According to PBEsol, the (110) surface plane of CsCl-type CsBr (9.0 Å film) has an average nearest-neighbour interatomic distance of 3.637 Å, a distance between the top and bottom atomic planes of the slab of 5.943 Å and a shortest interatomic distance of 3.625 Å. At the PBEsol level, the (11-20) surface plane of CuPt-ordered In0.5Al0.5P (space group R3m) (6.0 Å film) shows an average nearest-neighbour interatomic distance of 2.388 Å, a distance between the top and bottom atomic planes of the slab of 4.611 Å and a shortest interatomic distance of 2.329 Å.